First-principles data

At the HISS level, Y8CuAu5Zn2 (I4/mmm, No. 139) (remark: doubtful: it includes the strain energy of another functional's geometry) shows a mixing energy relative to Y4Au3Zn and Y4Cu3Zn in the P4/mmm structure of -6.272 meV atom⁻¹.